Simulation summary

Pt3In2 in P63/mmc, +1.8% shear strain between [0001] and [11-20]
functional: r²SCAN
mean nearest-neighbour (NN) spacing: 2.742 Å
d_min(Pt–first shell): 2.717 Å
longest center-to-vertex distance in the Pt coordination polyhedron: 3.005 Å